Formula	Symmetry	Case	Functional	Remark	Result
Ta₂AlC	R3m	-	PET-OMat-S (machine-learned potential)	-	volume per atom 14.5 Å3/atom
Ba₂HfZrO₆	Fm3̄m	under biaxial strain of -1% in the (001) plane	r2SCAN	without LO-TO splitting	ω_max(Γ) 835 cm^-1
TaNb₂Te₆H₃	Cm	-	DSH	-	theoretical E_g^dir 1.784 eV
KBeSb	P6̄m2	-	HSE06	-	Debye temperature from elastic constants 290.0 K